We ran DD-PBE0 on oxygen vacancy in amorphous In2O3 (E_F at CBM, ½O2 as reference state, 180-atom structure no. 3) (remark: a learned potential made the glass; not checked against measurements) and found that its formation energy of the energetically most favourable site, charge +2 is 1.90 eV and its formation energy of the energetically most favourable site, charge 0 is 2.38 eV.